Calculated properties

r2SCAN predicts that Ga₃AlTa₂Sb₂O₁₆ in No. 1 has a theoretical density of 7.09 g/cm3, a decomposition energy (negative if stable) of 20 meV atom⁻¹ and an E_coh per atom of 5.59 eV/atom.
r2SCAN gives Co₄SnS₈ in No. 216 a theoretical density of 4.39 g/cm3, a decomposition energy (negative if stable) of 48 meV atom⁻¹ and an E_coh per atom of 3.99 eV/atom.
r2SCAN0 gives Ba26TmO26N in Fm-3m a decomposition energy (negative if stable) of 25 meV atom⁻¹.
r2SCAN predicts that K₂Sc₃Zr₆O₆N₆ in No. 8 has a B0 of 130 GPa.
r2SCAN gives Co₃Ni₄ZnGa₄ in No. 156 an E_f of -0.3 eV/atom.
G0W0 from r2SCAN (with r2SCAN's spin-orbit coupling added) predicts that SrGa2O4 in Pnma has a computed lowest direct G₀W₀ quasiparticle gap including SOC of 5.22 eV and a computed minimum direct gap minus fundamental gap from G0W0 with spin-orbit coupling of 0.00 eV.
r2SCAN gives Nb₇Co₆Pt₂Au₄Hg₂Sn₇ in No. 38 an E_f of -0.2 eV/atom.
r2SCAN predicts that Zn₂Sc₃In₅Sn₂O₁₈ (12̄0) in No. 2 (remark: may be polar) has a surface energy γ of 1.2 J m-2.
r2SCAN gives Na₂Ca₁₁Mg₂₁Ga₂O₃₆ (101̄1) in No. 164 a surface energy γ of 2.0 J m-2.
r2SCAN+rVV10 predicts that Tl₄SiCS₆ in No. 2 has an E_f of -0.4 eV/atom.
r2SCAN predicts that Mn₄SiB₄ in No. 71 has a B0 of 216 GPa.
r2SCAN predicts that TaNb₂Re₃ (101̄0) in No. 164 has a surface energy γ of 3.4 J m-2.
r2SCAN predicts that Cs₃Ca₂F₇ in No. 139 has a mean atomic volume of 20 A^3/atom.
r2SCAN predicts that MgTaNb₂ in No. 67 has a rigidity modulus of 35 GPa and an E of 95 GPa.
PBEsol gives Y₂Pt₄GaPb (011̄1) in No. 164 a surface energy γ of 1.3 J m-2.
r2SCAN+rVV10 predicts that Mg₃CrN₄ in No. 215 has a net magnetization of 0.0 μB per atom.
r2SCAN predicts that Ho₂ZrRe₂Si₃ in No. 63 has a mean atomic volume of 19 A^3/atom.
r2SCAN+rVV10 predicts that SnP₃ in No. 166 has a rigidity modulus of 31 GPa and an E of 77 GPa.
r2SCAN predicts that C15 HfW₂ (111) in No. 227 has a workfunction of 3.1 eV.
r2SCAN predicts that YB₂C₂ in No. 127 has a theoretical density of 4.39 g/cm3, a decomposition energy (negative if stable) of -48 meV atom⁻¹, an E_coh per atom of 6.88 eV/atom and a DOS at the Fermi level of 0.18 per eV per atom.
r2SCAN gives the (043) surface of Fe3Al2Si4 in Cmcm (no spin) a surface energy γ of 2.1 J m-2.
r2SCAN gives Ti3B27O9N25 in P1 a theoretical density of 2.47 g/cm3, a decomposition energy (negative if stable) of 37 meV atom⁻¹ and an E_coh per atom of 6.81 eV/atom.
r2SCAN predicts that Zr8ON8 in R3m has a net magnetization of 0.0 μB per atom.
r2SCAN predicts that Ra₂Pa₂O₇ in No. 63 has a rigidity modulus of 46 GPa and an E of 118 GPa.
an optimally tuned hybrid predicts that Li₂CaO₂ in No. 164 has a computed band gap of 7.8 eV.
r2SCAN predicts that SmCo₂RuB₂ in No. 65 has a rigidity modulus of 119 GPa and an E of 299 GPa.
r2SCAN gives Pb4PtIr3O14 in Pmna a net magnetization of 0.0 μB per atom.
the study of a defect in HSE06 (with r2SCAN's lattice and size correction) gives O on N's site in HfSi5N8 in C2/m a donor level below the CBM (HSE06) of 0.88 eV, a HSE06 defect acceptor level above the VBM of 3.33 eV and a HSE06 depth of the defect's deepest level from the nearer band edge of 0.88 eV.
r2SCANh predicts that Na₂Ba₇Si₂S₇ in No. 11 has a computed band gap of 2.1 eV.
r2SCAN gives TaAl3 in Pm-3m a B0 of 137 GPa.
r2SCAN+rVV10 predicts that Sc₃AsS₃ in No. 214 has a net magnetization of 0.0 μB per atom.
r2SCAN predicts that NaLi₃Mg₆W₁₀N₂₀ in No. 25 has a theoretical density of 9.77 g/cm3, a decomposition energy (negative if stable) of 27 meV atom⁻¹, an E_coh per atom of 5.72 eV/atom and a DOS at the Fermi level of 0.20 per eV per atom.